Computed values

GW (G0W0 from r2SCAN) gives an isolated sheet of Al2Si2P3Br3 (P31m) (layer count 2) a computed band gap of 3.64 eV.
HSE gives a Ba2CdSb2(100) slab (Cmc21) (thickness t = 7.3 Å) a computed band gap of 0.89 eV.
AM05 gives Al3Ga2NP4 (Imm2) a computed band gap of 0.73 eV.
HSE predicts that a Sc3PdGa2(101) slab (P4/mmm) (thickness t = 9.4 Å) has a computed band gap of 0.00 eV.
OFR2 predicts that Sr2As3P3 (Cm) has a computed band gap of 0.00 eV.
HSE gives a Fe2CoPd3(110) slab (P4/mmm) (thickness t = 5.6 Å) a computed band gap of 0.00 eV.
HSE gives TlNiGaF6 (P312) a computed band gap of 5.96 eV.
HSE gives 2H-tungsten telluride (P63/mmc) a computed band gap of 1.25 eV. When WTe2 (1T', 6-layer polytype) is measured, the band gap is 0.06 eV (quantum spin Hall monolayer on bilayer graphene/6H-SiC, ARPES).